Relaxed structures from a DFT study of interstitial O near the interface of SiO2 on the polar faces of GaN

They can include metastable forms and reference structures, such as a clean host or a free molecule. Learned potentials proposed many of the starting structures, and made any amorphous part.

A periodic cell (Ga79H6N75O74Si33, charge -2), relaxed in r2SCAN:
267
Lattice="11.4786 0 0 -0.4415 11.4701 0 0.483 -0.349 25.1699" pbc="T T T"
N 8.57 7.285 0.272
N 2.292 8.842 0.442
N 6.175 4.81 0.557
N 4.588 11.12 0.64
N 9.361 4.188 0.665
N 3.254 5.727 0.718
N 0.125 6.466 0.735
N 5.38 8.015 0.681
N 10.717 9.582 0.842
N 1.889 0.457 0.868
N 10.301 1.189 0.946
N 7.212 1.896 0.921
N 1.001 3.468 0.88
N 7.705 10.265 0.853
N 4.097 2.709 0.977
Ga 7.948 5.505 0.956
Ga 10.239 7.738 1.204
Ga 4.074 9.341 1.232
Ga 1.898 7.038 1.278
Ga 1.026 10.082 1.344
Ga 6.781 0.07 1.417
Ga 3.72 0.883 1.391
Ga 2.773 4.014 1.447
Ga 11.092 4.736 1.38
Ga 5.113 6.205 1.436
Ga 0.559 1.699 1.528
Ga 8.971 2.457 1.466
Ga 5.892 3.192 1.478
Ga 7.182 8.299 1.481
Ga 9.41 10.864 1.509
N 7.278 6.395 2.432
N 10.189 7.757 3.22
N 4.045 9.365 3.237
N 11.169 4.704 3.345
N 1.83 7.063 3.267
N 0.992 10.08 3.306
N 6.734 0.212 3.378
N 3.68 0.933 3.365
N 0.589 1.678 3.45
N 8.982 2.421 3.421
N 5.909 3.297 3.401
N 2.773 3.991 3.383
N 4.833 6.325 3.373
N 7.109 8.735 3.418
N 9.406 10.849 3.439
Ga 8.384 7.234 3.838
Ga 6.377 5.167 3.856
Ga 0.059 6.53 3.912
Ga 5.376 8.095 3.95
Ga 2.322 8.822 3.938
Ga 10.699 9.512 3.947
Ga 1.919 0.381 3.986
Ga 10.305 1.136 4.048
Ga 7.186 1.984 4.023
Ga 4.133 2.74 3.998
Ga 1.041 3.467 4.018
Ga 3.147 5.796 3.986
Ga 7.608 10.415 4.042
Ga 4.544 11.109 3.972
Ga 9.568 4.068 4.184
O 8.264 5.3 4.323
N 1.904 0.381 5.946
N 6.242 5.032 5.936
N 3.192 5.772 5.939
N 0.11 6.513 5.904
N 8.491 7.347 5.924
N 5.4 8.074 5.942
N 2.341 8.834 5.913
N 10.749 9.548 5.915
N 4.546 11.104 5.95
N 10.31 1.128 6.004
N 7.185 1.947 5.973
N 4.102 2.7 5.96
N 1.043 3.447 5.958
N 7.632 10.377 6.001
N 9.52 4.113 6.13
Ga 8.086 5.485 6.393
Ga 1.885 7.049 6.521
Ga 10.24 7.784 6.54
Ga 6.747 0.165 6.596
Ga 3.661 0.91 6.558
Ga 0.605 1.669 6.586
Ga 8.959 2.382 6.625
Ga 5.873 3.267 6.555
Ga 2.783 3.995 6.572
Ga 11.231 4.72 6.621
Ga 4.971 6.285 6.575
Ga 7.179 8.568 6.57
Ga 4.102 9.325 6.588
Ga 1.009 10.08 6.578
Ga 9.424 10.8 6.576
N 3.649 0.908 8.525
N 8.925 2.414 8.546
N 5.856 3.226 8.524
N 2.736 4.007 8.523
N 8.047 5.499 8.526
N 1.932 7.051 8.458
N 10.271 7.794 8.515
N 9.444 10.804 8.536
N 6.761 0.144 8.564
N 0.614 1.667 8.556
N 11.187 4.717 8.559
N 4.985 6.281 8.563
N 7.195 8.565 8.566
N 4.123 9.324 8.578
N 1.017 10.092 8.572
Ga 0.169 6.533 9.028
Ga 10.284 1.157 9.06
Ga 4.069 2.732 9.076
Ga 9.374 4.222 9.104
Ga 4.546 11.136 9.139
Ga 1.917 0.394 9.23
Ga 7.161 1.948 9.165
Ga 1.006 3.451 9.22
Ga 6.293 4.997 9.204
Ga 3.222 5.776 9.188
Ga 8.506 7.261 9.167
Ga 5.463 8.03 9.208
Ga 2.336 8.796 9.153
Ga 10.749 9.534 9.217
Ga 7.674 10.339 9.182
N 10.251 1.178 10.94
N 0.235 6.531 10.896
N 3.994 2.759 10.966
N 7.131 1.956 11.12
N 9.367 4.199 11.069
N 3.228 5.767 11.12
N 2.378 8.796 11.11
N 7.746 10.369 11.144
N 4.54 11.15 11.132
N 0.92 3.425 11.248
N 8.514 7.264 11.187
N 5.489 8.051 11.25
N 1.939 0.403 11.305
N 6.222 4.958 11.255
N 10.795 9.486 11.266
Ga 4.134 9.339 11.482
Ga 11.112 4.836 11.595
Ga 6.802 0.158 11.718
Ga 3.755 1.045 11.75
Ga 0.455 1.575 11.72
Ga 8.932 2.42 11.682
Ga 5.728 3.129 11.723
Ga 10.348 7.599 11.662
Ga 9.544 10.9 11.704
Ga 2.734 4.003 11.812
Ga 8.026 5.44 11.755
Ga 1.9 6.999 11.806
Ga 4.924 6.264 11.95
Ga 7.278 8.612 11.889
Ga 1.097 10.031 11.912
O 10.656 5.999 13.071
O 10.962 0.297 13.232
O 4.878 2.023 13.217
H 2.761 3.952 13.338
H 1.693 6.931 13.316
O 6.655 -0.148 13.468
O 8.957 1.994 13.456
O 8.192 5.259 13.553
O 7.402 8.938 13.694
O 1.452 9.771 13.665
O 4.797 6.352 13.789
Si 9.609 5.56 14.232
Si 9.828 0.919 14.274
Si 7.075 10.355 14.413
Si 4.96 2.415 14.806
O 8.493 11.121 14.785
O 6.059 3.63 14.857
O 3.173 8.087 14.892
Si 2.392 9.503 14.922
O 3.553 10.653 14.929
O 10.13 4.262 15.021
Si 3.925 6.672 15.104
O 9.603 6.851 15.219
O 3.511 2.908 15.333
O 2.807 5.491 15.338
O 10.58 1.675 15.497
O 0.98 3.498 15.703
O 6.096 10.231 15.719
O 5.433 1.201 15.758
Si 2.496 4.017 15.93
Si 10.89 3.201 15.96
O 7.343 5.872 15.985
Si 4.734 11.078 15.965
Si 6.777 4.336 16.129
O 1.553 9.58 16.287
Si 8.503 6.971 16.38
O 4.772 6.804 16.523
O 8.184 8.55 16.615
O 7.913 3.335 16.687
O 10.503 9.898 16.797
O 5.623 4.457 17.269
Si 9.021 9.688 17.432
O 10.35 3.341 17.502
O 2.655 4.081 17.515
Si 0.488 9.596 17.468
O 4.202 10.784 17.464
O 8.109 11.013 17.638
Si 5.266 5.947 17.826
O 9.11 6.471 17.794
Si 8.806 3.225 18.045
O 0.502 8.154 18.227
O 0.909 10.783 18.503
O 6.599 6.461 18.633
O 8.52 1.844 18.816
Si 2.763 4.862 18.906
O 4.074 5.82 18.901
O 9.38 9.236 18.949
Si 4.846 -0.177 18.99
Si 7.985 0.327 18.959
Si 8.132 6.007 19.005
O 6.396 0.26 19.099
O 8.349 4.398 19.077
O 1.471 5.804 19.136
O 3.981 1.182 19.206
Si 0.99 7.301 19.524
Si 1.18 -0.123 20.023
O 2.917 3.669 19.963
O 3.98 10.075 19.99
O 1.64 1.414 20.214
O 2.252 8.073 20.161
Si 3.124 2.097 20.25
Si 9.437 10.144 20.303
O 8.122 11.079 20.297
O 11.103 -0.28 20.394
O 8.585 6.721 20.36
O 11.231 7.109 20.559
Si 2.832 9.38 20.929
O 1.629 10.465 21.034
Si 9.786 7.398 21.215
O 9.586 8.995 21.399
O 3.941 2.119 21.626
O 5.308 -0.035 22.345
O 3.197 8.888 22.427
O 9.628 6.773 22.698
Si 4.805 1.417 22.783
O 4.867 4.448 23.384
O 5.649 8.966 23.429
O 6.03 2.189 23.491
O 8.336 4.322 23.542
O 11.026 4.621 23.497
O 1.109 7.633 23.513
O 9.833 2.21 23.564
O 2.316 5.029 23.577
O 6.983 6.61 23.612
O 8.258 8.737 23.607
O 1.117 1.161 23.748
O 4.271 6.889 23.784
Si 8.532 7.179 23.823
Si 2.29 8.675 23.79
Ga 5.591 10.699 23.832
O 7.769 -0.214 23.858
O 3.681 1.034 23.943
Ga 6.547 3.951 23.868
O 1.67 10.189 23.867
O 9.895 10.653 23.859
Si 9.781 3.748 23.992
Ga 0.755 5.88 23.957
Si 3.782 5.359 24.09
Si 5.722 7.557 24.101
Ga 10.856 0.881 24.155
Si 2.312 0.262 24.283
Si 8.418 10.171 24.274
H 1.498 3.064 25.026
H 11.137 9.368 24.999
H 7.693 1.505 25.065
H 4.635 2.377 25.131

A periodic cell (Ga79H6N75O74Si33, charge +2, net moment 2 μB), relaxed in HSE06:
267
Lattice="11.4786 0 0 -0.4415 11.4701 0 0.483 -0.349 25.1699" pbc="T T T"
N 2.316 8.848 0.43
N 8.469 7.2 0.499
N 4.605 11.11 0.594
N 9.395 4.179 0.714
N 6.253 4.881 0.745
N 3.232 5.734 0.7
N 0.136 6.482 0.698
N 5.419 8.012 0.669
N 1.905 0.455 0.841
N 1.03 3.461 0.832
N 10.724 9.56 0.81
N 7.732 10.353 0.844
N 10.331 1.176 0.894
N 7.203 1.918 0.881
N 4.117 2.716 0.95
Ga 8.018 5.433 1.217
Ga 1.895 7.066 1.236
Ga 10.271 7.735 1.211
Ga 4.083 9.348 1.193
Ga 3.732 0.876 1.327
Ga 11.155 4.74 1.308
Ga 5 6.211 1.338
Ga 7.202 8.55 1.287
Ga 1.042 10.086 1.292
Ga 6.764 0.105 1.361
Ga 8.985 2.405 1.384
Ga 2.782 3.996 1.41
Ga 0.58 1.696 1.469
Ga 5.884 3.175 1.488
Ga 9.469 10.879 1.47
N 1.906 7.044 3.236
N 10.27 7.775 3.214
N 4.102 9.313 3.209
N 6.761 0.118 3.335
N 3.69 0.885 3.32
N 11.18 4.72 3.295
N 8.071 5.49 3.273
N 4.985 6.263 3.29
N 7.19 8.54 3.253
N 1.033 10.064 3.266
N 0.598 1.67 3.399
N 8.961 2.412 3.369
N 5.874 3.178 3.411
N 2.786 3.975 3.353
N 9.429 10.832 3.403
Ga 9.415 4.207 3.769
Ga 1.927 0.367 3.938
Ga 6.284 4.984 3.904
Ga 3.219 5.77 3.924
Ga 0.132 6.528 3.863
Ga 8.524 7.296 3.861
Ga 5.419 8.05 3.9
Ga 2.36 8.814 3.907
Ga 10.76 9.536 3.921
Ga 7.643 10.316 3.943
Ga 4.552 11.073 3.936
Ga 10.313 1.148 3.983
Ga 7.19 1.893 3.975
Ga 4.093 2.668 3.977
Ga 1.029 3.456 3.958
O 9.441 4.184 5.8
N 8.524 7.291 5.846
N 1.909 0.369 5.9
N 10.313 1.147 5.941
N 7.185 1.929 5.928
N 4.098 2.686 5.94
N 1.018 3.44 5.898
N 6.3 4.99 5.875
N 3.232 5.756 5.882
N 0.114 6.509 5.859
N 5.437 8.041 5.89
N 2.358 8.819 5.879
N 10.759 9.54 5.887
N 7.644 10.322 5.913
N 4.557 11.084 5.91
Ga 8.071 5.505 6.234
Ga 3.662 0.882 6.538
Ga 8.944 2.338 6.521
Ga 2.779 3.983 6.539
Ga 11.263 4.737 6.516
Ga 1.913 7.04 6.487
Ga 10.276 7.79 6.532
Ga 9.428 10.793 6.527
Ga 6.755 0.123 6.552
Ga 0.621 1.651 6.551
Ga 5.863 3.219 6.553
Ga 4.979 6.275 6.562
Ga 7.185 8.555 6.558
Ga 4.117 9.308 6.56
Ga 1.028 10.073 6.558
N 8.388 5.171 8.115
N 8.955 2.372 8.429
N 11.224 4.683 8.437
N 1.883 7.054 8.416
N 6.755 0.176 8.511
N 3.647 0.892 8.492
N 0.625 1.651 8.508
N 5.85 3.256 8.509
N 2.746 4.002 8.483
N 4.915 6.296 8.532
N 10.234 7.792 8.496
N 7.165 8.624 8.532
N 4.121 9.32 8.537
N 1.019 10.088 8.538
N 9.44 10.776 8.482
N 7.686 5.819 8.934
Ga 10.312 1.103 9.013
Ga 0.133 6.52 9.013
Ga 7.161 1.968 9.146
Ga 4.049 2.697 9.065
Ga 9.597 4.004 9.15
Ga 2.332 8.797 9.136
Ga 4.546 11.131 9.125
Ga 1.922 0.381 9.23
Ga 1.044 3.421 9.195
Ga 3.143 5.789 9.173
Ga 5.438 8.041 9.218
Ga 10.773 9.544 9.22
Ga 7.657 10.405 9.169
Ga 5.957 4.953 9.414
Ga 8.525 7.569 9.355
N 10.231 1.188 10.88
N 3.99 2.759 10.946
N 0.204 6.523 10.869
N 9.355 4.214 11.02
N 7.12 1.976 11.084
N 3.211 5.772 11.096
N 2.369 8.804 11.079
N 7.737 10.383 11.115
N 4.534 11.156 11.104
N 0.891 3.425 11.203
N 5.475 8.056 11.235
N 1.93 0.409 11.274
N 6.157 4.95 11.343
N 8.515 7.327 11.263
N 10.792 9.49 11.255
Ga 4.117 9.351 11.483
Ga 11.109 4.848 11.624
Ga 6.794 0.172 11.708
Ga 3.742 1.048 11.749
Ga 0.429 1.563 11.721
Ga 8.918 2.415 11.67
Ga 8.001 5.465 11.748
Ga 10.37 7.6 11.747
Ga 9.537 10.914 11.692
Ga 5.702 3.099 11.803
Ga 2.715 4 11.793
Ga 1.884 7.011 11.783
Ga 7.237 8.658 11.943
Ga 1.1 10.042 11.927
Ga 4.869 6.295 12.024
O 10.622 6.036 13.061
O 10.973 0.363 13.168
O 4.852 2.046 13.219
H 2.733 3.948 13.32
H 1.649 6.958 13.293
O 6.651 -0.12 13.446
O 8.97 2.023 13.423
O 8.197 5.257 13.518
O 7.371 8.98 13.713
O 1.484 9.784 13.659
O 4.763 6.424 13.824
Si 9.841 0.956 14.256
Si 9.586 5.567 14.254
Si 7.066 10.408 14.424
O 8.512 11.147 14.714
Si 4.927 2.434 14.835
O 6.034 3.636 14.877
O 3.1 8.075 14.949
O 10.134 4.254 14.976
Si 2.37 9.513 14.968
O 3.558 10.629 14.962
Si 3.891 6.687 15.166
O 9.577 6.836 15.249
O 3.473 2.924 15.32
O 2.794 5.486 15.326
O 10.596 1.694 15.465
O 0.964 3.522 15.709
O 6.108 10.294 15.728
O 5.393 1.211 15.754
Si 10.883 3.216 15.961
Si 2.474 4.031 15.954
O 7.349 5.837 16.003
Si 4.721 11.092 15.998
Si 6.756 4.316 16.172
O 1.504 9.63 16.305
Si 8.491 6.94 16.436
O 4.753 6.79 16.566
O 7.883 3.301 16.709
O 8.171 8.514 16.673
O 10.477 9.859 16.854
O 5.601 4.449 17.298
O 10.324 3.345 17.484
O 2.636 4.111 17.53
Si 0.468 9.604 17.517
Si 9.008 9.64 17.505
O 4.214 10.81 17.498
O 8.099 10.962 17.691
O 9.095 6.44 17.847
Si 5.252 5.932 17.875
Si 8.794 3.197 18.057
O 0.533 8.169 18.286
O 0.862 10.8 18.549
O 6.594 6.426 18.681
O 8.55 1.811 18.824
Si 2.738 4.86 18.94
O 4.058 5.806 18.946
Si 4.866 -0.179 19.031
Si 7.996 0.308 18.997
O 9.382 9.199 19.022
O 6.408 0.264 19.15
O 8.334 4.353 19.102
Si 8.123 5.959 19.056
O 1.448 5.798 19.199
O 3.98 1.154 19.295
Si 0.987 7.299 19.579
O 2.878 3.648 19.976
O 4.019 10.042 20.004
Si 1.176 -0.145 20.081
O 2.264 8.034 20.237
O 1.637 1.389 20.311
Si 3.112 2.092 20.298
O 8.14 11.078 20.343
O 8.597 6.618 20.442
Si 9.421 10.105 20.371
O 10.684 11.096 20.529
O 11.226 7.148 20.634
Si 2.863 9.365 20.925
O 1.673 10.447 21.055
Si 9.764 7.366 21.274
O 9.453 8.943 21.482
O 3.953 2.193 21.676
O 5.38 0.053 22.315
O 3.253 8.929 22.454
Si 4.843 1.477 22.79
O 9.665 6.746 22.802
O 5.743 8.952 23.393
O 4.946 4.49 23.488
O 2.346 5.028 23.55
O 1.14 7.639 23.509
O 6.045 2.244 23.577
O 9.787 2.217 23.643
O 11.08 4.578 23.559
O 6.98 6.549 23.644
O 1.141 1.18 23.742
O 8.384 4.421 23.664
Ga 5.619 10.692 23.743
O 7.802 -0.256 23.819
O 4.279 6.916 23.797
O 8.317 8.618 23.847
Si 2.308 8.692 23.76
O 9.924 10.631 23.834
O 3.724 1.006 23.944
Ga 6.617 4.002 23.936
Ga 0.787 5.891 23.889
Si 8.536 7.033 23.916
O 1.653 10.184 23.88
Si 9.809 3.759 24.044
Ga 10.875 0.872 24.07
Si 3.792 5.383 24.066
Si 5.746 7.552 24.063
Si 2.334 0.263 24.246
Si 8.456 10.154 24.239
H 7.652 1.526 25.025
H 1.53 3.05 24.98
H 11.153 9.342 24.965
H 4.681 2.381 25.105

A periodic cell (Ga79H6N75O74Si33, charge +1, net moment 1 μB), relaxed in HSE06:
267
Lattice="11.4786 0 0 -0.4415 11.4701 0 0.483 -0.349 25.1699" pbc="T T T"
N 2.323 8.852 0.431
N 8.476 7.208 0.496
N 4.611 11.118 0.597
N 9.404 4.185 0.704
N 6.264 4.888 0.74
N 3.241 5.738 0.704
N 0.144 6.486 0.7
N 5.425 8.019 0.672
N 1.914 0.463 0.841
N 1.04 3.467 0.834
N 10.732 9.568 0.808
N 7.738 10.363 0.839
N 10.338 1.185 0.891
N 7.21 1.927 0.88
N 4.129 2.723 0.953
Ga 8.028 5.441 1.228
Ga 1.903 7.069 1.248
Ga 10.278 7.742 1.219
Ga 4.09 9.354 1.204
Ga 3.74 0.886 1.34
Ga 11.161 4.744 1.318
Ga 5.011 6.214 1.349
Ga 7.209 8.559 1.293
Ga 1.05 10.092 1.3
Ga 6.771 0.116 1.369
Ga 8.992 2.416 1.391
Ga 2.79 4 1.421
Ga 0.588 1.703 1.476
Ga 5.895 3.188 1.5
Ga 9.476 10.886 1.472
N 1.915 7.047 3.239
N 10.278 7.78 3.212
N 7.195 8.55 3.25
N 4.107 9.32 3.211
N 6.766 0.129 3.334
N 3.699 0.895 3.325
N 11.187 4.722 3.294
N 8.085 5.499 3.259
N 4.998 6.266 3.293
N 1.041 10.071 3.267
N 0.606 1.675 3.399
N 8.969 2.419 3.364
N 5.886 3.194 3.416
N 2.795 3.98 3.358
N 9.437 10.839 3.398
Ga 9.419 4.215 3.794
Ga 1.936 0.374 3.947
Ga 6.311 4.999 3.933
Ga 3.233 5.775 3.937
Ga 0.138 6.529 3.873
Ga 8.528 7.302 3.87
Ga 5.427 8.055 3.909
Ga 2.366 8.817 3.916
Ga 10.766 9.541 3.927
Ga 7.65 10.325 3.948
Ga 4.559 11.08 3.946
Ga 10.319 1.155 3.99
Ga 7.199 1.904 3.985
Ga 4.108 2.68 3.993
Ga 1.036 3.463 3.969
O 9.461 4.169 5.784
N 8.526 7.326 5.831
N 1.921 0.374 5.903
N 10.323 1.148 5.938
N 7.192 1.939 5.928
N 4.118 2.698 5.949
N 1.029 3.443 5.902
N 6.34 5.013 5.885
N 3.248 5.76 5.888
N 0.118 6.506 5.858
N 5.438 8.049 5.888
N 2.361 8.819 5.88
N 10.768 9.546 5.884
N 7.649 10.342 5.906
N 4.562 11.088 5.912
Ga 8.118 5.545 6.335
Ga 3.674 0.894 6.547
Ga 8.951 2.34 6.534
Ga 2.788 3.987 6.55
Ga 11.254 4.731 6.528
Ga 1.918 7.035 6.495
Ga 10.276 7.793 6.535
Ga 9.434 10.797 6.532
Ga 6.759 0.136 6.559
Ga 0.627 1.654 6.557
Ga 5.891 3.247 6.574
Ga 5.003 6.275 6.58
Ga 7.185 8.576 6.559
Ga 4.12 9.31 6.566
Ga 1.033 10.076 6.563
N 8.413 5.116 8.113
N 8.967 2.3 8.432
N 11.216 4.655 8.442
N 1.878 7.039 8.418
N 6.746 0.182 8.512
N 3.652 0.895 8.496
N 0.633 1.64 8.51
N 5.857 3.261 8.523
N 2.748 3.996 8.489
N 4.921 6.287 8.542
N 10.225 7.786 8.487
N 7.143 8.678 8.517
N 4.111 9.316 8.538
N 1.016 10.08 8.537
N 9.446 10.761 8.482
Ga 10.324 1.082 9.02
N 7.686 5.838 8.967
Ga 0.113 6.498 8.999
Ga 7.165 1.968 9.145
Ga 4.064 2.706 9.072
Ga 9.531 3.989 9.112
Ga 2.325 8.783 9.132
Ga 4.546 11.127 9.123
Ga 1.928 0.373 9.227
Ga 1.037 3.415 9.194
Ga 3.157 5.781 9.178
Ga 5.445 8.034 9.206
Ga 10.765 9.522 9.214
Ga 7.657 10.416 9.17
Ga 8.469 7.526 9.289
Ga 6.049 4.972 9.426
N 10.238 1.172 10.888
N 0.196 6.511 10.856
N 3.982 2.746 10.953
N 9.351 4.188 11.007
N 7.114 1.969 11.088
N 3.2 5.766 11.102
N 2.364 8.794 11.076
N 7.734 10.385 11.119
N 4.532 11.145 11.105
N 0.893 3.415 11.204
N 8.507 7.33 11.238
N 5.474 8.046 11.23
N 10.792 9.48 11.248
N 1.928 0.396 11.273
N 6.133 4.935 11.38
Ga 4.116 9.336 11.466
Ga 11.093 4.832 11.597
Ga 6.791 0.168 11.707
Ga 3.737 1.035 11.741
Ga 0.433 1.557 11.713
Ga 8.917 2.407 11.664
Ga 7.993 5.457 11.696
Ga 10.35 7.59 11.708
Ga 9.538 10.901 11.689
Ga 5.695 3.096 11.804
Ga 2.711 3.992 11.792
Ga 1.869 7 11.775
Ga 7.241 8.647 11.926
Ga 1.094 10.029 11.917
Ga 4.864 6.282 12.025
O 10.626 6.016 13.049
O 10.968 0.338 13.178
O 4.838 2.029 13.225
H 2.73 3.944 13.32
H 1.634 6.967 13.287
O 8.966 2.006 13.42
O 6.647 -0.111 13.451
O 8.19 5.261 13.486
O 7.359 8.979 13.703
O 1.477 9.782 13.656
O 4.742 6.442 13.829
Si 9.575 5.559 14.223
Si 9.835 0.94 14.252
Si 7.059 10.403 14.417
O 8.501 11.139 14.731
Si 4.912 2.423 14.831
O 6.016 3.629 14.878
O 10.109 4.249 14.973
O 3.072 8.072 14.982
Si 2.356 9.515 14.965
O 3.55 10.624 14.961
Si 3.876 6.689 15.169
O 9.566 6.824 15.232
O 3.46 2.913 15.328
O 2.786 5.481 15.338
O 10.585 1.686 15.465
O 0.948 3.522 15.705
O 6.1 10.285 15.725
O 5.381 1.206 15.763
Si 10.865 3.212 15.948
Si 2.461 4.024 15.951
O 7.333 5.832 15.999
Si 4.716 11.085 15.993
Si 6.741 4.31 16.164
O 1.49 9.654 16.302
Si 8.483 6.93 16.418
O 4.742 6.789 16.572
O 7.868 3.296 16.707
O 8.165 8.504 16.666
O 10.464 9.863 16.854
O 5.593 4.444 17.299
O 10.313 3.341 17.477
O 2.617 4.098 17.532
Si 0.457 9.611 17.513
Si 8.994 9.635 17.497
O 4.209 10.801 17.497
O 8.08 10.954 17.688
O 9.085 6.433 17.834
Si 5.242 5.927 17.872
Si 8.784 3.193 18.049
O 0.528 8.174 18.281
O 0.85 10.804 18.55
O 6.584 6.42 18.684
O 8.541 1.807 18.818
Si 2.726 4.853 18.935
O 4.049 5.795 18.945
Si 4.855 -0.18 19.025
Si 7.983 0.305 18.992
Si 8.116 5.955 19.046
O 9.369 9.197 19.016
O 8.326 4.348 19.097
O 6.396 0.267 19.151
O 1.439 5.798 19.192
O 3.965 1.152 19.286
Si 0.981 7.301 19.571
O 2.862 3.644 19.977
O 4.008 10.044 20.004
Si 1.166 -0.148 20.084
O 2.262 8.03 20.23
O 1.633 1.382 20.322
Si 3.106 2.089 20.298
O 8.128 11.077 20.337
O 8.595 6.615 20.431
Si 9.409 10.104 20.364
O 10.671 11.096 20.526
O 11.22 7.152 20.627
Si 2.856 9.36 20.925
O 1.658 10.435 21.053
Si 9.757 7.365 21.268
O 9.445 8.942 21.473
O 3.962 2.191 21.665
O 5.377 0.051 22.324
O 3.252 8.921 22.448
Si 4.848 1.482 22.79
O 9.659 6.75 22.795
O 5.742 8.959 23.398
O 4.952 4.494 23.488
O 11.082 4.594 23.548
O 1.145 7.646 23.512
O 6.053 2.249 23.565
O 9.804 2.228 23.628
O 2.354 5.035 23.552
O 6.985 6.559 23.645
O 1.148 1.18 23.737
O 8.389 4.42 23.651
O 7.806 -0.25 23.809
O 4.285 6.92 23.799
O 8.323 8.629 23.841
Si 2.316 8.694 23.766
O 9.927 10.642 23.827
Ga 5.622 10.699 23.757
O 3.726 1.026 23.944
Ga 6.624 4.007 23.943
Ga 0.795 5.897 23.9
Si 8.54 7.044 23.919
O 1.674 10.193 23.876
Si 9.816 3.767 24.041
Ga 10.882 0.88 24.076
Si 3.8 5.387 24.074
Si 5.75 7.559 24.07
Si 8.461 10.164 24.238
Si 2.343 0.271 24.251
H 7.656 1.538 25.026
H 1.54 3.058 24.982
H 11.163 9.347 24.963
H 4.689 2.388 25.109
